1. In3Al3As2N3Sb in Cm: HSE (remark: doubtful: it includes the strain energy of another functional's geometry) ΔH_mix relative to In3Al3As5Sb (Cm) and In3Al3N5Sb (Cm) 171.0 meV/atom